Calculated properties

Formula & Symmetry & System & Method & Remark & Conduction-band effective mass [mₑ] & observed \\
\hline
chalcopyrite AgAlSe2 & I-42d & - & LDA & - & 0.12 & - \\
C18Cl12 & C2/c & - & rVV10 & - & 2.25 & - \\
GeI2 & P6_3mc & - & LDA & - & 0.27 & - \\
Pb2SnTiO6 & P4/mmm & - & PBEsol & doubtful & 0.71 & - \\
SiC & P3m1 & shear strain of +2.25% between the [11-20] and [0001] directions & PBEsol & - & 0.35 & unstrained SiC (α, P63mc): electron mass = 0.6 m_e (averaged effective mass) \\
Sr3Sc2O6 & I4/mmm & +2.25% shear strain between [100] and [001] & r2SCAN+rVV10 & - & 1.30 & - \\
cubic KMnCl3 & - & under an applied pressure of 1 GPa & PBEsol & doubtful & 2.56 & - \\
brookite TiO2 & - & uniaxial strain ε = +1.5% along [100] & PBEsol & - & 1.34 & unstrained TiO2 (anatase, I41/amd): electron mass = 1 m_e (approximate) \\
C12H8AgN5Te3 & C2 & - & r2SCAN & - & 2.30 & - \\
K6ZnCdH10 & I-42m & -1% biaxial strain in the (001) plane & r2SCAN & - & 0.60 & - \\
CS2 & P4_2/mnm & under an applied pressure of 2 GPa & r2SCAN+D3(BJ) & - & 0.89 & - \\
InBiTa2O8 & I-4 & - & r2SCAN & - & 1.00 & - \\